Computed values

Ca₃GaN [#221]
functional: HSE06
E_f: -0.55 eV atom⁻¹

orthorhombic perovskite MgTiO₃
functional: HSE06
E_f: -3.02 eV atom⁻¹
experiment: MgTiO3 (geikielite, R-3): formation enthalpy = -1572.6 kJ/mol (298.15 K)

full-Heusler Sr₂AuBi
functional: PET-OMAD-S (machine-learned potential)
E_f: -0.84 eV atom⁻¹

Pb₅S₄Se [#139]
functional: r2SCAN+rVV10
E_f: -0.72 eV atom⁻¹